{"formula": "cubic perovskite SrFeO3", "sg": "Pm-3m", "xc": "DFT (r2SCAN)", "density of electronic states g(E) within roughly 0.4 eV on either side of the Fermi level [states/eV per atom]": 0.165, "spin polarisation in the vicinity of the Fermi level [%]": 11.24, "max. atomic spin moment ms [Bohr magnetons]": 3.291, "experimental value": "ordered moment 2.7 μB (perovskite, for Fe, 77 K, helical spin structure)"}